Simulation summary

* Ca3Au2Pb3 (space group P-62m): DFT (r2SCAN) occupation n_5d per Au atom 9.8, normalized first moment of the occupied Au 5d projected density of states about EF -4.83 eV, occupation n_6s per Pb atom 1.8, normalized first moment of the occupied Pb 6s projected density of states about EF -8.55 eV, occupation n_6p per Pb atom 3.1, normalized first moment of the occupied Pb 6p projected density of states about EF -2.10 eV
* Sc8As3PSe3 (space group R-3m): DFT (r2SCAN) occupation n_3d per Sc atom 1.9, normalized first moment of the occupied Sc 3d projected density of states about EF -2.83 eV, occupation n_4s per As atom 1.6, normalized first moment of the occupied As 4s projected density of states about EF -11.58 eV, occupation n_4p per As atom 4.1, normalized first moment of the occupied As 4p projected density of states about EF -3.41 eV
* Pd4AuSb (space group C2/m): DFT (r2SCAN) occupation n_5p per Sb atom 3.1, normalized first moment of the occupied Sb 5p projected density of states about EF -4.84 eV
* Ca2Zn7In (space group P-4m2): DFT (r2SCAN) occupation n_3d per Zn atom 10, normalized first moment of the occupied Zn 3d projected density of states about EF -7.46 eV, occupation n_5s per In atom 1.6, normalized first moment of the occupied In 5s projected density of states about EF -5.75 eV, occupation n_5p per In atom 3.5, normalized first moment of the occupied In 5p projected density of states about EF -2.74 eV
* BaRuIrP2 (space group I-4m2): DFT (r2SCAN) occupation n_5p per Ba atom 6.0, normalized first moment of the occupied Ba 5p projected density of states about EF -14.35 eV, occupation n_4d per Ru atom 7.4, normalized first moment of the occupied Ru 4d projected density of states about EF -3.22 eV, occupation n_5d per Ir atom 7.9, normalized first moment of the occupied Ir 5d projected density of states about EF -4.05 eV
* CoMoSeO6 (space group P2_12_12): r2SCAN+U+rVV10 occupation n_3d per Co atom 7.2, occupied Co 3d band centre relative to the VBM -2.48 eV, occupation n_4d per Mo atom 3.4, occupied Mo 4d band centre relative to the VBM -4.20 eV, occupation n_4p per Se atom 2.0, occupied Se 4p band centre relative to the VBM -5.59 eV
* Mg2GaTaN4 (space group Pmn2_1): DFT (r2SCAN) occupation n_4s per Ga atom 0.8, occupied Ga 4s band centre relative to the VBM -7.82 eV, occupation n_4p per Ga atom 1.0, occupied Ga 4p band centre relative to the VBM -3.01 eV, occupation n_5d per Ta atom 2.8, occupied Ta 5d band centre relative to the VBM -2.71 eV
* Cs4Fe2O5 (space group C2/c): r2SCAN+U occupation n_5p per Cs atom 5.9, occupied Cs 5p band centre relative to the VBM -8.04 eV, occupation n_3d per Fe atom 5.8, occupied Fe 3d band centre relative to the VBM -4.68 eV, occupation n_2p per O atom 5.3, occupied O 2p band centre relative to the VBM -1.73 eV